Simulation summary

Sc2 Se3 in R$\bar{3}$ / PET-OMat-S (machine-learned potential) / formation energy -1.69 eV/atom
C3 Nb5 Ta1 in R3 / PET-MAD-S 1.6 (machine-learned potential) / formation energy -0.63 eV/atom
Ca1 Rh3 Sn2 in P6mm / HSE06 / formation energy -0.75 eV/atom
Au1 La3 Ni2 in P4/mmm / BEEF-vdW / formation energy -0.46 eV/atom
Cu1 W4 in I4/mmm / r2SCAN+SOC / formation energy 0.28 eV/atom
Fe1 Mn2 Ni4 Pt2 in Immm / BEEF-vdW (remark: not the ground state; doubtful: it includes the strain energy of another functional's geometry) / formation energy -0.10 eV/atom
Hf1 Pt1 Te6 Zr1 in Cm / LAK (remark: doubtful: it includes the strain energy of another functional's geometry) / formation energy -0.67 eV/atom
Ca4 Se1 Te3 in Cmmm / WC / formation energy -1.81 eV/atom